DFT results

r²SCAN+rVV10 run on OH-terminated amorphous Al2O3 (7.2 OH nm⁻²), reaction [C4H10O3P]* + Mo(cht)(CO)3 → [C4H10O3P]Mo(cht)(CO)2* + CO (Mo(cht)(CO)3 = tricarbonyl(cycloheptatriene)molybdenum) at a full inhibitor layer of butylphosphonic acid (bound by BuPO3H2 + OH* → PC4H10O3* + H2O; 5.4 per nm²), less one molecule per cell,, A = 1.11 nm² per cell (remark: not checked against measurements; one patch of a glass that a learned potential made; the reference layer relaxed to a lower form; the separated products may be too high; the slab has a lower form) finished: energy of the separated products relative to the separated reactants = 1.87 eV
optB88-vdW//rev-vdW-DF2 run on dissociation step *Al(C2H5)Cl → *AlCl + *C2H5 on the (110) facet of RhAl terminated by both Al and Rh (remark: the same calculation in rev-vdW-DF2 missed its lab check) finished: activation barrier relative to the adsorbed reactant = 0.57 eV
CCSD(T)//ωB97X-D3(BJ) run on gas-phase dissociative electron attachment e⁻ + CH3C≡CH → CH2C≡CH⁻ + H, parent molecule: propyne (remark: not checked against measurements) finished: thermochemical onset at 0 K = 2.98 eV
r²SCAN+rVV10 run on isolated slab with 5 metal-atom layers built from bulk P21/c ZrO2 in the (-111) orientation, surface loading of 2 H2O for every 44 Å² of each face (remark: not checked against measurements) finished: surface stress along the 6.76 Å cell edge (tensile positive) = 1.73 N/m, surface stress τ transverse to the 6.76 Å unit-cell edge (τ > 0 tensile) = 2.13 N/m, magnitude of the surface stress f_xy (x along the 6.76 Å cell edge) = 0.62 N/m
transition-state theory on r²SCAN+rVV10 run on otherwise hydrogen-terminated Si(110) surface, reaction SiH3Cl(g) → SiH3* + Cl* (dissociative adsorption) at two bonded surface atoms (bare Si and bare Si), A = 1.25 nm² per surface cell (remark: this method missed its lab check on barriers) finished: log10[k(800 °C)/s⁻¹], starting from the adsorbed state = 11.2, log10[k(1000 °C)/s⁻¹], starting from the adsorbed state = 11.3
DFT (r2SCAN) run on InGaZnO4 (amorphous), Zn atom (bonded to 5 O at 1.93 to 2.25 Å), undefected host, quenched structure no. 3 (remark: such values missed their lab check; a learned potential made the glass) finished: ⁶⁷Zn quadrupole coupling C_Q (eQV_zz/h) = -31.2 MHz, EFG asymmetry parameter η = 0.36
hybrid DFT (HSE06) run on missing O atom with F added, near the boundary of amorphous HfO2 on amorphous InGaZn4O7, 5.4 angstroms inside the HfO2 (amorphous) from interface 1 (remark: one site in one model) finished: M_tot (spin) for charge state +1 = 0.00 μ_B, distance from the F atom to its nearest bonded neighbor, Hf, in the +1 charge state = 2.192 angstrom, partial charge of the fluorine atom from intrinsic atomic orbitals, charge state +1 = -0.48 e
DFT (r2SCAN) run on TaP in I41md, substrate-free layer, 0.5 nm thick, parallel to the (100) plane, 3-layer slab (remark: magnetic here, unlike the bulk, perhaps spuriously) finished: relaxed interlayer spacing d_1,2 (layers numbered from the top) = 1.623 angstrom, relaxed interlayer spacing d_2,3 (layers numbered from the top) = 1.623 angstrom